SnCl4 adsorbed on a-HfO2 with a surface OH coverage of 6.7 per nm² (supercell area of 1.19 nm²) was studied in r2SCAN+rVV10 (remark: one patch of a glass that a learned potential made), where its change in the cell's dipole moment on adsorption (positive if its positive end points outward) equals -0.91 e Å, its zero-point correction to the adsorption energy equals 0.06 eV and its harmonic entropy of adsorption (250 °C, 1 bar) equals -191 J/(mol K).
Tetrakis(dimethylamido)hafnium adsorbed on β-Si3N4(0001) with mixed OH/NH termination (6.0 and 6.0 groups per nm², respectively) (supercell area of 1.50 nm²) was studied in r2SCAN+rVV10 (remark: the slab has a lower form), where its change in the cell's dipole moment on adsorption (positive if its positive end points outward) equals 1.05 e Å, its zero-point correction to the adsorption energy equals 0.05 eV and its harmonic entropy of adsorption (250 °C, 1 bar) equals -244 J/(mol K).